Computed values

crystal, case, method, result
antipolar orthorhombic (Pbca) ZrO2 with Be on 3.12% of the cation sites and compensating vacancies on 1.56% of the O sites, "clamped to the polar phase's (001) plane at -2% biaxial strain, in its own lowest orientation, one quasi-random Zr31BeO63 cell", r²SCAN+rVV10, effective coordination number (ECN) of Be 3.0; average first-shell bond length of Be 1.570 Å; effective coordination number (ECN) of Zr 6.7; average first-shell bond length of Zr 2.147 Å; effective coordination number (ECN) of O 3.3; average first-shell bond length of O 2.116 Å
zincblende BeO with 4.17% Zn cation substitution, "fully relaxed Be₄₆Zn₂O₄₈ supercell, one special quasi-random structure", r²SCAN+rVV10, effective coordination number (ECN) of Be 4.0; average first-shell bond length of Be 1.647 Å; effective coordination number (ECN) of Zn 4.0; average first-shell bond length of Zn 1.881 Å; effective coordination number (ECN) of O 3.9; average first-shell bond length of O 1.650 Å